Calculated properties

Q: What does DFT-r2SCAN give for Y3Mg2Os (Cmmm)?
A: The density ρ is 5.63 g/cm^3, the energy relative to competing phases is -2 meV per atom, the E_coh is 4.17 eV/atom and the electronic DOS g(EF) is 0.43 per eV per atom.

Q: What does r2SCAN+rVV10 give for MnBi8Sb3S16Br4 (P-1, triclinic)?
A: The density ρ is 6.27 g/cm^3, the energy relative to competing phases is 34 meV per atom, the E_coh is 3.23 eV/atom and the electronic DOS g(EF) is 0.21 per eV per atom.

Q: What does vdW-DF3-opt2 give for Sb3TeI4Cl3 (P3m1, trigonal)?
A: The density ρ is 4.62 g/cm^3 and the energy relative to competing phases is 37 meV per atom.

Q: What does r2SCAN+rVV10 give for CoHF3 (P21/c, monoclinic)?
A: The density ρ is 3.79 g/cm^3, the energy relative to competing phases is 37 meV per atom and the E_coh is 3.99 eV/atom.

Task: estimate the DFT-r2SCAN result for Pd6FeSc (P4/mmm, tetragonal).
Answer: density ρ 10.20 g/cm^3, energy relative to competing phases 13 meV per atom, E_coh 4.66 eV/atom and electronic DOS g(EF) 0.58 per eV per atom

Q: What does r2SCAN+rVV10 give for SnPbCa2Te4 (P4/mmm, tetragonal)?
A: The density ρ is 5.83 g/cm^3, the energy relative to competing phases is 9 meV per atom and the E_coh is 3.77 eV/atom.

Q: What does DFT-r2SCAN give for CaCuAs2O7 (P21/c)?
A: The density ρ is 4.27 g/cm^3, the energy relative to competing phases is 26 meV per atom and the E_coh is 4.57 eV/atom.

Task: estimate the DFT-r2SCAN result for Fe2Ta4N (Fd-3m, cubic).
Answer: density ρ 14.36 g/cm^3, energy relative to competing phases -30 meV per atom, E_coh 7.09 eV/atom and electronic DOS g(EF) 0.42 per eV per atom

Task: estimate the DFT-r2SCAN result for double perovskite RuLa2LiO6.
Answer: density ρ 6.51 g/cm^3, energy relative to competing phases -50 meV per atom and E_coh 5.99 eV/atom

Task: estimate the DFT-r2SCAN result for HfScN (P3m1, trigonal).
Answer: density ρ 8.36 g/cm^3, E_coh 6.42 eV/atom and electronic DOS g(EF) 0.464 per eV per atom

Q: What does r2SCAN+rVV10 give for Cs2NaInBr6 (Fm-3m)?
A: The density ρ is 4.35 g/cm^3 and the E_coh is 3.07 eV/atom.

Task: estimate the DFT-PBEsol result for Ti5Te (C2/m, monoclinic).
Answer: density ρ 5.92 g/cm^3, energy relative to competing phases 43 meV per atom and electronic DOS g(EF) 1.18 per eV per atom

Task: estimate the DFT-r2SCAN result for Al8TiC7 (R-3m, rhombohedral).
Answer: density ρ 3.20 g/cm^3, energy relative to competing phases 38 meV per atom, E_coh 5.70 eV/atom and electronic DOS g(EF) 0.13 per eV per atom

Task: estimate the r2SCAN+rVV10 result for RhTa3S6 (P6322).
Answer: density ρ 8.15 g/cm^3, energy relative to competing phases -34 meV per atom, E_coh 6.10 eV/atom and electronic DOS g(EF) 0.32 per eV per atom

Experimentally, BeS (ZnS type, F-43m) has a density of 2.36 g/cm³. Experimentally, BeS (zincblende, F-43m) has a cohesive energy of 200.8 kcal/mol.
Task: estimate the DFT-r2SCAN result for wurtzite BeS.
Answer: density ρ 2.35 g/cm^3 and E_coh 4.58 eV/atom

Q: What does DFT-r2SCAN give for YPt2Al2 (P4/nmm)?
A: The density ρ is 9.74 g/cm^3, the energy relative to competing phases is 8 meV per atom, the E_coh is 5.74 eV/atom and the electronic DOS g(EF) is 0.58 per eV per atom.